First-principles data

At the rev-vdW-DF2 level, the I-covered (3.3 atoms/nm²), Al/Co-terminated CoAl(110) surface with one N adatom added (slab area 0.91 × 10⁻¹⁴ cm² per cell) shows a shortest bond from adsorbate N to surface Co of 1.75 Å and a shortest bond from adsorbate N to surface Al of 2.04 Å.